[HSE06-D3(BJ) on r2SCAN+rVV10 geometries] a parallel bilayer of SnSe2 on HfSe2 midway between AbC AbC and AbC BcA stacking, sites lettered from the bottom, anions in capitals, strained to a common lattice (remark: not checked against measurements; sensitive to the layer spacing, which this method didn't relax): energy difference ΔE from the AbC AbC configuration = 35.84 meV per unit cell